First-principles data

amorphous InGaZnO4, Ga atom (bonded to 5 O at 1.88 to 2.04 Å), defect-free, quenched sample 7 / LAK on r2SCAN geometries (remark: such values missed their lab check; a learned potential made the glass) / ⁷¹Ga NMR quadrupolar coupling parameter C_Q -15.6 MHz